Calculated properties

[binary-encounter-Bethe (BEB) theory on G0W0 levels//ωB97X-D3(BJ)] gaseous GaCl2(OiPr), name: dichloro(isopropoxo)gallium (remark: not checked against measurements): total electron-impact ionization cross section at 12 eV = 0.150 Å², total electron-impact ionization cross section at 15 eV = 2.06 Å², total electron-impact ionization cross section at 20 eV = 6.49 Å², total electron-impact ionization cross section at 30 eV = 12.7 Å², total electron-impact ionization cross section at 50 eV = 17.9 Å², total electron-impact ionization cross section at 70 eV = 19.1 Å²
[binary-encounter-Bethe (BEB) theory on G0W0 levels//ωB97X-D3(BJ)] gaseous InMe(nPr), name: methyl(propyl)indium (remark: not checked against measurements): total electron-impact ionization cross section at 50 eV = 16.8 Å², total electron-impact ionization cross section at 70 eV = 17.5 Å², total electron-impact ionization cross section at 100 eV = 16.9 Å², total electron-impact ionization cross section at 200 eV = 13.4 Å², total electron-impact ionization cross section at 500 eV = 7.89 Å², total electron-impact ionization cross section at 1000 eV = 4.81 Å²
[transition-state theory on r²SCAN+rVV10] glassy GeO2, reaction Ge-O + CH3OH → Ge-OCH3 + H-O of one molecule with one Ge-O bond, a single typical 1.76 Å bond between the attacked Ge (bound to 4 O) and the leaving O (bound to 2 Ge, bond angle 116°) (remark: not checked against measurements; a learned potential made the glass; the highest of 2 saddles; a higher saddle may lie on the way; no tunnelling or back reaction): log10 of the prefactor in s⁻¹ (including the zero-point term, 25 °C) = 14.8, log10 of the rate constant in s⁻¹ (once the molecule is beside the bond, 400 °C) = 7.2, log10 of the rate per bond in s⁻¹ (in equilibrium with the gas at 1 bar, 400 °C) = -2.4, log10 of the prefactor in s⁻¹ (including the zero-point term, 400 °C) = 13.8, log10 of the rate constant in s⁻¹ (once the molecule is beside the bond, 900 °C) = 9.7, log10 of the rate per bond in s⁻¹ (in equilibrium with the gas at 1 bar, 900 °C) = 0.4
[HSE06 on r²SCAN geometries] silicon carbide [P63mc, No. 186], W_Si at a 30° Si-core Shockley partial on the (0001) basal plane, 4H polytype, Burgers vector 1/3⟨1-100⟩, line along ⟨11-20⟩, glide plane (0001), core structure: glide set, with its core atoms paired along the line, one defect per 12.3 Å of line (remark: the same calculation in r2SCAN missed its lab check in Si): binding energy to the dislocation (positive if they attract, Fermi level 0.72 eV above the valence band) = 0.60 eV, binding energy to the dislocation (positive if they attract, Fermi level 2.96 eV above the valence band) = 0.81 eV
[HISS] O on N's site with added H near the interface of Al2O3 on GaN(0001), 6.2 Å from the Al2O3/N-face GaN(000-1) interface (interface 2), on the GaN side (remark: one site in one model; a metastable level in HSE06; the passivant doesn't stay bonded at the defect; the same calculation in HSE06 missed its lab check): transition level above valence band of GaN (+2/+1) = 3.80 eV, transition level above valence band of GaN (+1/0) = 1.55 eV
[LAK ΔSCF on r²SCAN geometries] MIM capacitor with TiN(001) electrodes, amorphous HfO2 and amorphous SiO2 dielectrics and 1.7 added O per nm², Ti atom (bonded to 6 N at 2.05 to 2.13 Å; 3.1 Å from the defect's centre; 2.1 Å into the electrode from the electrode's outer plane against the amorphous HfO2) at interstitial H (1.0 Å outside the electrode's outer plane against the amorphous HfO2) in a stack (remark: atoms' shifts narrowly missed their lab check; one small model of the interface; the stack has a lower, rebuilt form): core-level Ti 2p binding-energy shift (relative to the same atom without the defect) = 0.06 eV
[PBEsol on HSE06 geometries] alpha-Al2O3 [R-3c], Rh on Al's site, charge +1, spin 1/2, about C1 symmetry, nucleus: Rh with 6 O at 1.94 to 1.98 Å, part of the defect and with the most spin (remark: transition-metal guests' couplings missed their lab check; the orbital term is left out, and may be large): isotropic ¹⁰³Rh hyperfine coupling a = 24.6 MHz, axial ¹⁰³Rh hyperfine coupling b (A∥ = a + 2b) = -21.0 MHz
[harmonic transition-state theory on rev-vdW-DF2] (CH3)3CNH2* → CH3C(CH2)(CH3)NH2* + H* on Ru(0001) with 3.1 nm⁻² of preadsorbed N,N'-dimethylacetamidinate, 1.59 nm² cell, Me-amd: N,N'-dimethylacetamidinate (remark: this method missed its lab check on clean surfaces' barriers; may be too fast, as any rise to the separated fragments isn't counted): log10 of the forward rate constant in s⁻¹ (200 °C) = -0.3, log10 of the forward rate constant in s⁻¹ (300 °C) = 1.5, log10 of the forward rate constant in s⁻¹ (400 °C) = 2.8, log10 of the reaction probability per collision from the gas (300 °C, if the layer doesn't block it) = -11.7
[PBEsol on r²SCAN geometries] ruthenium monosilicide [Pm-3m, No. 221], Fe_{Ru} defect (remark: not checked against measurements): solution energy (against bulk Fe and bulk Ru) = 0.51 eV
[HSE06 hybrid DFT] a-Al2O3 on a-In3GaZn2O8, In atom (bonded to 4 O at 1.99 to 2.23 Å; 2.6 Å from the defect's centre; 7.2 Å into the amorphous In3GaZn2O8 from the other interface) at an O vacancy (charge +2; 5.2 Å into the amorphous In3GaZn2O8 from the interface) in a stack (remark: one small model of the interface; includes a wider rearrangement of the stack): intrinsic-atomic-orbital (IAO) charge of In (ground state) = 1.15 e
[r²SCAN on HSE06 geometries] indium gallium zinc oxide (InGaZnO4) [P2/m], Tc substituting for Ga, Ga and Zn ordered in rows, charge 0, spin 2, about Cs symmetry, nucleus: Ga with 5 O at 1.84 to 2.23 Å, 3.41 Å from the atom with the most spin, mean of 2 alike: quadrupole coupling eQVzz/h of ⁶⁹Ga = 15.5 MHz, net spin on the atom (in its Voronoi cell) = 0.014 electrons
[HSE06 on r²SCAN geometries] amorphous In-Ga-Zn oxide (In:Ga:Zn = 3:1:1), Ga atom (with a share of the trapped electrons; neighbours O at 1.91, 1.91 and 2.01 Å; nearest metal In at 2.86 Å; 1.44 Å from the defect) at an O vacancy with one H 2.9 Å away (charge -1; as H on metal; the missing O was bonded to 2 In, 1 Ga and 1 Zn; the metals nearest to the vacant site are Ga at 1.4 Å, In at 2.0 Å, In at 2.2 Å, Zn at 2.4 Å and Ga at 3.2 Å) (remark: such values missed their lab check; a learned potential made the glass; the structure isn't a minimum in HSE06; it may ionize in a larger cell; metals trap two of the electrons, and in HSE06 such forms are almost never as stable as charge +1): quadrupole coupling C_Q of ⁷¹Ga = -25.5 MHz, field-gradient asymmetry η = 0.68
[r²SCAN on r²SCAN+rVV10 geometries] pristine Ta(110), Cl atom (bonded to 3 Ta of the surface; one of 2 alike) of reacted SiH2Cl2 (split into SiH (on Ta), H (on Ta) and 2 × Cl (on Ta)), surface concentration Γ = 0.81 nm⁻² (remark: other products may be lower): Bader charge of Cl (ground state) = -0.72 e, Bader charge of Cl (with the core hole, counting its charge) = -0.16 e, adsorbate's gain of Bader electrons with the core hole (which overstates the charge transfer) = 0.51, range of the initial-state Cl 2p3/2 shifts over the like atoms (highest less lowest) = 0.26 eV
[r²SCAN+rVV10] bare Rh(111) surface, band of the antisymmetric deformation of CH3 bonded to Si (mixed with the umbrella of CH3 bonded to N; 6 modes per cell) at the reacting site after the step SiMe3(NMe2) → SiMe3* + NMe2*, supercell cross-section 1.0 nm² (remark: such values missed their lab check in r2SCAN+rVV10; the product may have lower forms): harmonic wavenumber (intensity-weighted mean) = 1422 cm-1, harmonic wavenumber with D in place of H = 1028 cm-1
[HSE06 hybrid DFT] V_Si near the Al2O3/Si(001) interface, 0.4 Å into the Si from interface 2, the lower (001) face of Si against Al2O3, at a site bonded to 2 O + 2 Si, Fermi level at the VBM of Si, against Si (remark: one site in one model; includes a wider rearrangement of the stack; not checked against measurements): formation energy (charge -2) = 4.56 eV
[DD-r²SCAN] c-indium oxide, Na_{In} defect, 6-fold O-coordinated In site, mean distance 2.18 Å, total magnetic moment 1 μB for q = -1 and 0 μB for q = -2 (remark: one charge is never the lowest (negative U); the host also self-traps holes; such values missed their lab check): vertical emission energy if radiative (hole capture at charge -2) = 0.71 eV, vertical photoionization energy (hole release from charge -1) = 3.00 eV
[LAK on r²SCAN geometries] cubic ZnS (F-43m) with Ga on 6.25% of the Zn sites (1.6×10²¹ cm⁻³), periodic array of neutral dopants, at the undoped r2SCAN lattice, no spin-orbit coupling (remark: not checked against measurements; one dopant per cell can't show mixed charge states): number of free carriers per dopant in the host's bands = 0.00
[r2SCAN meta-GGA] amorphous In-Ga oxide (In:Ga = 3:1), In atom (bonded to 5 O; 3.91 Å from the defect) at an O vacancy holding two H (charge 0; as two H on metals; the missing O was bonded to 3 In and 1 Ga; nearest metals In at 2.1 Å, Ga at 2.2 Å, In at 2.3 Å, In at 2.4 Å and In at 3.3 Å) (remark: such values missed their lab check, which had only other elements; a learned potential made the glass): quadrupole coupling C_Q of ¹¹⁵In = 227 MHz, field-gradient asymmetry η = 0.12
[RPBE on r²SCAN geometries] Al3Ru2 [I4/mmm, No. 139], lithium diffusion via vacancies, substitutional on the Ru site, paired with V_Ru (remark: not checked against measurements; an upper bound; activation energies built on it missed their lab check): migration barrier (within the (001) plane) = 3.04 eV, upper bound on the migration barrier (in all three dimensions) = 5.58 eV, top of the highest hop in which the guest moves (above the lowest guest-vacancy pair) = 1.62 eV
[HSE06 hybrid DFT] wurtzite aluminum nitride, Zn_{Al}–Zn_{Al}, charge 0, spin 1, about Cs symmetry, nucleus: Zn with 4 N at 1.94 to 2.30 Å, part of the defect, 1.98 Å from the atom with the most spin (remark: sensitive to the k-mesh; the isotropic part lacks core polarization): principal ⁶⁷Zn hyperfine value (smallest in size) = -21.3 MHz, principal ⁶⁷Zn hyperfine value (middle in size) = -32.8 MHz, principal ⁶⁷Zn hyperfine value (largest in size) = -33.0 MHz
[r²SCAN+rVV10 on rescaled rev-vdW-DF2 geometries] hexagonal MoSi2(10-11), Si-terminated, with one Si at 2.7 Å depth replaced by Pd (remark: the same calculation in rev-vdW-DF2 missed its lab check on pure metals): substitution energy (Pd taken from solid Pd, Si returned to solid Si) = 1.16 eV, segregation energy (from the like site 4.5 Å deep, negative if this site is favored) = -0.37 eV
[r²SCAN with semicore states] a-Ga-Zn-O (cation ratio Ga:Zn = 1:5), Zn atom (bonded to 4 O at 1.91 to 2.09 Å), non-defective cell, melt-quench realization 5 (remark: such values missed their lab check; a learned potential made the glass): quadrupole coupling C_Q of ⁶⁷Zn = -25.0 MHz
[r²SCAN+rVV10] ferroelectric Pca2_1 Hf0.5Zr0.5O2(001) film sandwiched between W(110) electrodes under short-circuit conditions, 8 cation monolayers, chemically ordered alloy, epitaxially strained bcc W, ideal abrupt monodomain, nonpolar reference cubic fluorite, Ru substituted for the electrode metal in the plane next to the film at the top interface, P pointing toward the bottom, away from the top interface (remark: not checked against measurements): out-of-plane electric field in the film (negative if it opposes the polarization) = 0.5 MV/cm
[HSE06 hybrid DFT] interstitial H near the interface of SiO2 on relaxed Si0.25Ge0.75(001), 2.8 Å into the amorphous SiO2 from interface 2, bonded to 1 Ge at charge +1, bonded to 1 H at charge -1 (remark: one site in one model; its depth differs with its charge): net spin moment (charge state +1) = 0.00 μB, length of the H atom's shortest bond, to Ge (charge state +1) = 1.526 Å, intrinsic atomic orbital (IAO) charge of the H atom (charge state +1) = 0.00 e